With r²SCAN+rVV10, we obtain for a C atom (bonded to O and Mo; one of 5 alike) of intact adsorbed Mo(CO)6 on hydroxylated (0001) surface of wurtzite ZnO with 5.6 bridging OH groups per nm² (θ = 0.92 nm⁻²) (remark: the slab has an unscreened polarization field; a bond of the surface opens) a bond length d(C-O) of 1.15 Å, a bond length d(C-Mo) of 2.05 Å and a height above the topmost non-hydrogen atom of the adsorbate-free surface of 3.4 Å.